According to HSE06 on r2SCAN geometries, an In atom (bonded to 5 O; 2.71 Å from the defect) at an O vacancy holding one H (charge -1; as H on metal; the missing O was bonded to 3 In and 1 Ga; nearest metals Ga at 1.9 Å, In at 2.6 Å, In at 2.7 Å, In at 3.1 Å and Ga at 3.2 Å) in amorphous InGaZnO4 of low density (5.53 g/cm³) (remark: such values missed their lab check, which had only other elements; a learned potential made the glass; metals trap two of the electrons, and in HSE06 such forms are almost never as stable as charge +1; includes a lasting rearrangement of the glass) has a ¹¹⁵In quadrupole coupling C_Q (eQV_zz/h) of -276 MHz.

According to HSE06 on r2SCAN geometries, an In atom (bonded to 5 O; to 6 O without the defect; 3.97 Å from the defect) at interstitial H (charge -1; as H on metal; nearest metals In at 1.9 Å, In at 2.0 Å, In at 2.8 Å, In at 2.8 Å and In at 3.1 Å) in amorphous In2O3 (remark: such values missed their lab check, which had only other elements; a learned potential made the glass; usually not the lowest form at this charge; includes a lasting rearrangement of the glass) has a ¹¹⁵In quadrupole coupling C_Q (eQV_zz/h) of -239 MHz.